Task: estimate the MACE-MPA-0+D3(BJ) (machine-learned potential) result for Sn3SSe5 (space group Cm, no. 8).
Answer: formation energy per atom -0.43 eV per atom